Sn2GeS2Se3Te, sheet / GGA-PBE / mixing enthalpy ΔH_mix with respect to Sn3S2Se3Te and Ge3S2Se3Te in the same 2D structure 17.25 meV per atom